clean Cu(111), reaction TiI4 → TiI3* + I* at a full inhibitor layer of butanethiol (bound by BuSH → C4H9S* + ½ H2; 6.1 per nm²), less one molecule per cell,, 1.48 nm² cell / r2SCAN+rVV10 (remark: not checked against measurements; an inhibitor lifts off the surface, over an unknown barrier; from a constrained structure, not a true saddle; includes a rearrangement of the surface; other bonds change too; the inhibitors move aside, over an unknown barrier; the top may be a constrained point on the way into the layer) / TS energy relative to separated reactants 0.67 eV / ΔE‡ shift of the TS level by the inhibitor (inhibited − uninhibited, best site on each) 3.71 eV
clean W(110), reaction [C5H14NSi]* + Al(iBu)3 → iBu* + [C5H14NSi]Al(iBu)2* (Al(iBu)3 = triisobutylaluminium) at a full inhibitor layer of (dimethylamino)trimethylsilane (bound by SiMe3(NMe2) → SiC5H14N* + ½ H2; 2.0 per nm²), 1.48 nm² cell / rev-vdW-DF2//r2SCAN+rVV10 (remark: not checked against measurements) / TS energy relative to separated reactants 2.05 eV / ΔE‡ (from the adsorbed state) 2.78 eV / reaction energy before product desorption, relative to the separated reactants 0.76 eV